Calculated properties

* gaseous tris(dimethylamino)phosphine (P(NMe2)3), P atom (bonded to 3 N), isolated-molecule calculation: HSE06 ΔSCF on r2SCAN+rVV10 geometries P 2p3/2 photoelectron peak position on a vacuum-referenced binding-energy scale calibrated with one experimental line 136.49 eV, XPS chemical shift of P 2p3/2 vs. P bonded to 3 H in PH₃(g) -0.55 eV